First-principles data

As measured, RbBe2F5 (phase not stated) has a refractive index of 1.332 (mean index).
Q: What does DFT-PBEsol give for monoclinic RbBe<sub>2</sub>F<sub>5</sub> (C2, no. 5)?
A: The mean electronic relative permittivity is 1.883 and the long-wavelength refractive index (mean over directions) is 1.372.